Simulation summary

r2SCAN meta-GGA run on Li2ZnSnSe2S2 (Pc), (230) surface (remark: perhaps lowered by a distortion) finished: surface energy = 0.37 J/m²
r2SCAN+rVV10 run on CdHg3K4Rb4Te4 (P4mm, no. 99), (201) facet finished: surface energy = 0.35 J/m²